K2Sc2NpSe6 in C2/m, No. 12 by r2SCAN+rVV10 -> ΔHf -1.81 eV atom⁻¹
Y3ONTe2 in Pnma by r2SCAN shifted to the HSE06 gap -> calculated blueshift of the absorption onset from the bandgap 0.26 eV, photon energy hν at the 10 per micron onset of direct absorption 2.27 eV, direct contribution to the absorption coefficient at 589 nm 1.8 per μm, theoretical maximum power conversion efficiency of a 0.5 μm thick solar cell from direct absorption 20.8 %
LiLaBi2 in P4/nmm, No. 129 by r2SCAN+rVV10 -> volume-normalized absorption cross section of a small nanosphere in water (400–700 nm) 13 μm²/μm³, volume-normalized absorption cross section of a small nanosphere in water (700–1350 nm) 9.3 μm²/μm³
C20H12F6O4 in P-1, No. 2 by r2SCAN with spin–orbit coupling -> spin splitting ΔEVB 0.00 meV, valence-band spin-splitting coefficient α 0.00 eV Å, conduction band spin-splitting energy 0.00 meV, SOC-induced spin-splitting parameter α (conduction band) 0.00 eV Å
Hf2Ti4N3S3 in C2/c, No. 15 by DFT-r2SCAN -> plasma frequency ωp 3.51 eV, Fermi velocity vF (rms) 3.79 ×10⁵ m/s, ρ0λ product 15.7 ×10⁻¹⁶ Ω m², smallest intraband plasma frequency 2.56 eV, Drude plasma energy (maximum over directions) 3.94 eV, electrical resistivity times electron mean free path (ρ·λ) for transport along the best axis 12.8 ×10⁻¹⁶ Ω m²
Y2NiGaGe5 in Amm2 by DFT-r2SCAN -> calculated E_gap 0.00 eV
BaRh4As2 in P4_2/mnm, No. 136 by DFT-r2SCAN -> hyperbolic bandwidth 0.00 eV, ⟨ε2^inter⟩ (800–2500 nm) 38
Cs3Rb3AlF8 in R-3m by DFT-r2SCAN -> μ_0M_s 0.028 T, electron spin polarisation at εF 46 %